Calculated properties

| Compound | Space group | Functional | Result |
|---|---|---|---|
| hexagonal BaNaP | P-62m | r2SCAN+rVV10 | nearest-neighbour bond length d(Na–P) 3.02 Å; nearest-neighbour bond length d(Ba–P) 3.27 Å |
| tetragonal Ga2FeSe4 | I-4 | DFT (r2SCAN) | nearest-neighbour bond length d(Ga–Se) 2.42 Å; nearest-neighbour bond length d(Fe–Se) 2.46 Å |